Simulation summary

| compound | space group | system | method | remark | result |
|---|---|---|---|---|---|
| titanium tantalum carbide (TiTaC) | - | slab model of the (11-20) surface, about 9 Å thick, with Al for the outermost Ta | GGA-PBEsol | - | average distance from each atom to its closest neighbor 2.067 angstrom; separation of the outermost nuclei along the surface normal 7.527 angstrom; substituent–host NN distance in the slab 2.090 angstrom |
| scandium aluminum nitride (ScAlN2) | R3m, rhombohedral | - | PBE0 | - | calculated largest spacing between adjacent energy levels near the Fermi level 4.972 eV; calculated E_LUMO − E_HOMO 4.972 eV |
| silicon disulfide | - | slab model of the (110) surface, about 14 Å thick, with Te for the outermost S | r²SCAN | - | calculated direct band gap 1.943 eV |
| lithium aluminum gallium oxide (Li3AlGa2O6) | C2/m, monoclinic | - | GGA-PBEsol | - | unit cell dimension a 8.618 angstrom; cell length b 4.131 angstrom; cell length c 5.608 angstrom; calculated density 4.848 g/cm^3; average distance from each atom to its closest neighbor 1.884 angstrom; cell angle beta (conventional cell) 103.6 degrees |
| Ga2AlPAs2 | Imm2, orthorhombic | - | GGA-PBE | - | electron band mass 0.07 mₑ |
| Ti3HfCN3 | R3m | - | GGA-PBE | - | electronic density of states near the Fermi level (within about 0.4 eV) 0.361 states/eV per atom |
| HfNbCN | P4/mmm | (110) surface, 9.0 Å film | PET-OMat-S (machine-learned potential) | - | surface formation energy 1.2 J m⁻² |
| W3Ge2Si4 | - | slab model of the (100) surface, about 12 Å thick ({112} on the underlying tetragonal axes), with Ta for the outermost Si | LDA | - | vacuum work function 3.8 eV |
| tin arsenide (Sn4As3) | R-3m, rhombohedral | (10-11) surface, 3.6 Å film | r²SCAN | doubtful | electronic density of states near the Fermi level (within about 0.2 eV) 0.317 states/eV per atom |
| HfSSe | - | neutral V_Se center in a sheet, 36-atom cell | GGA-PBE | doubtful | vacuum work function 4.8 eV |
| cubic BaCl2 | Fm-3m | (111) surface, 4.2 Å film | HSE06@PBE | - | calculated energy band gap 6.4 eV |
| WMoGe2Si2 | P4mm, tetragonal | - | r²SCAN | - | electronic density of states near the Fermi level (within about 0.2 eV) 0.106 states/eV per atom |